DFT results

crystal, symmetry, case, functional, result
Sr2CaRuO6, P21/c, "Ir substituting for Ru, 1 in 4", r2SCAN, density of states within about 0.4 eV of the Fermi level 0.298 states/eV per atom; spin polarisation near the Fermi level 97.31 %; net spin moment of the cell 9 μB; largest spin moment on one atom 1.278 μB
HfS3SeTa, #6, -, rev-vdW-DF2, density of states within about 0.4 eV of the Fermi level 0.371 states/eV per atom
Sr2CaAu2, P4/mbm, "Sc substituting for Ca, 1 in 6", PBEsol, density of states within about 0.4 eV of the Fermi level 0.635 states/eV per atom
Pt2NiAgCu8, P2/m, "neutral Ni-on-Pt antisite, 24-atom cell", PBEsol, density of states within about 0.4 eV of the Fermi level 0.652 states/eV per atom
InPd12Sb3, #123, "neutral antisite In on the Pd sublattice (site 3 of 5), 32 atoms per supercell", PBEsol, density of states within about 0.4 eV of the Fermi level 0.529 states/eV per atom
GaHf4N2Zn, #187, "Zn-site Hg, 1/4 substitution", PBEsol, density of states within about 0.4 eV of the Fermi level 0.313 states/eV per atom
GaRu5Zr4, #123, "neutral missing Ga atom, 40 atoms per supercell", r2SCAN+SOC, density of states within about 0.4 eV of the Fermi level 0.359 states/eV per atom
N4TiV2Zr, #166, "N-site B (next to 3 Ti and 3 Zr), with 12.5% boron", PBEsol, density of states within about 0.4 eV of the Fermi level 0.606 states/eV per atom